{"formula": "Si(111), with one H on each top Si atom", "case": "reaction Si-H* + SiH3(NiPr2) → Si-SiH3* + HNiPr2 (ligand exchange on a hydrogen-ended surface), 1.15 nm² cell", "xc": "r²SCAN+rVV10", "remark": "not checked against measurements; a lower path may exist", "activation energy E_a measured from the adsorbed state [eV]": 1.04, "transition-state energy relative to the separated reactants [eV]": 0.63, "reverse barrier height measured from the adsorbed product state [eV]": 0.94, "overall activation energy (maximum energy increase from any state to any later state, including desorption) [eV]": 1.04}